Computed values

formula & symmetry & case & method & remark & result \\
\hline
4H-SiC & - & Cd atom occupying a Si lattice site (CdSi), 4H polytype, charge +1, spin 3/2, on the hexagonal site of Si, about C3v symmetry, nucleus: C with 3 Si at 1.86 Å and 1 Cd at 2.18 Å, with the most spin, mean of 4 alike & DD-PBE0 on HSE06 geometries & - & isotropic HFCC for ¹³C 9.73 MHz; dipolar part of the ¹³C hyperfine interaction, (A∥ − A_iso)/2 12.5 MHz; N↑ − N↓ in the atom's Voronoi cell 0.427 electrons \\
cubic diamond (C) & - & substitutional Ru atom (RuC), charge -1, spin 1/2, about C3v symmetry, nucleus: C with 4 C at 1.49 to 1.55 Å, 2.7 Å from the atom with the most spin, mean of 3 alike & DFT-HSE06 & - & isotropic HFCC for ¹³C 14.1 MHz; dipolar part of the ¹³C hyperfine interaction, (A∥ − A_iso)/2 1.33 MHz; N↑ − N↓ in the atom's Voronoi cell 0.019 electrons; atomic s spin population ρs (PAW sphere) 0.002 electrons; PAW-sphere p spin population of the atom 0.004 electrons \\
HfO2 & Pca21 & C on O's site next to interstitial H, charge 0, spin 1/2, on the O site with 3 Hf at a mean 2.10 Å, about C1 symmetry, nucleus: C with 1 H at 1.10 Å and 3 Hf at 2.14 to 2.29 Å, part of the defect and with the most spin & DFT-HSE06 & this charge is never the stable one; the electron may be partly the host's own & isotropic HFCC for ¹³C 39.3 MHz; dipolar part of the ¹³C hyperfine interaction, (A∥ − A_iso)/2 62.7 MHz; N↑ − N↓ in the atom's Voronoi cell 0.656 electrons; atomic s spin population ρs (PAW sphere) 0.018 electrons; PAW-sphere p spin population of the atom 0.351 electrons \\
sapphire (Al2O3) & - & C–C complex (CAl–CAl), charge +3, spin 1/2, about C1 symmetry, nucleus: C with 3 O at 1.27 to 1.31 Å, part of the defect, 4.17 Å from the atom with the most spin & DD-PBE0 on HSE06 geometries & - & isotropic HFCC for ¹³C -0.04 MHz; dipolar part of the ¹³C hyperfine interaction, (A∥ − A_iso)/2 0.23 MHz; N↑ − N↓ in the atom's Voronoi cell 0.000 electrons \\